Calculated properties

With r2SCAN on HSE06 geometries, we obtain for the Al_La–Zr_La complex in hexagonal lanthana (charge 0, spin 1/2, about Cs symmetry, nucleus: La with 7 O at 2.39 to 2.74 Å, 3.54 Å from the atom with the most spin, mean of 2 alike) (remark: hardly checked against measurements for such a metal; this charge is never the stable one; the isotropic part lacks core polarization) a ¹³⁹La isotropic hyperfine coupling constant of -1.12 MHz and an anisotropic HF constant b of ¹³⁹La (defined by A∥ = a + 2b) of 4.05 MHz.